First-principles data

| formula | case | method | remark | energy barrier measured from the isolated adsorbed reactants [eV] |
|---|---|---|---|---|
| reaction Ru(EtCp)(dmpd)* + H* → Ru(dmpd)* + EtCpH* on Ru(0001) precovered with 5.0 H per nm² | 1.59 nm² cell, EtCpH: 1-ethylcyclopentadiene, dmpd: 2,4-dimethylpentadienyl | r2SCAN+rVV10//rev-vdW-DF2 | the same calculation in rev-vdW-DF2 missed its lab check on clean surfaces' barriers; the search may have missed a lower arrangement of the layer; the path may rise further; only an estimate, as no saddle converged | 1.21 |
| surface reaction of acac ligands with adsorbed CH3OH to adsorbed Hacac and CH3O on Mo(111) | Hacac: acetylacetone (enol), acac: acetylacetonate | r2SCAN+rVV10//rev-vdW-DF2 | the same calculation in rev-vdW-DF2 missed its lab check; the saddle has no imaginary mode on a rigid slab | 0.13 |
| CHCHCHCHCH* + O* → CHCHCHCHC* + OH* step on the (111) surface of Ir | - | r2SCAN+rVV10//rev-vdW-DF2 | the same calculation in rev-vdW-DF2 missed its lab check | 1.40 |
| reaction Rh(C2H4)2(Cp)* + O* → Rh(C2H4)2* + cyclo[CH(O)CHCHCHCH]* on Rh(111) | - | optB88-vdW//rev-vdW-DF2 | the same calculation in rev-vdW-DF2 missed its lab check; the barrier may be too low, as DFT didn't follow the whole path; a lower minimum lies just before the saddle; only an estimate, as no saddle converged | 0.81 |
| the reaction WO2Cl2* + BH2* → WO2Cl* + BH2Cl* on W(110) | - | optB88-vdW//rev-vdW-DF2 | the same calculation in rev-vdW-DF2 missed its lab check; a pose with a barely broken bond is lower; an earlier saddle may be higher | 0.58 |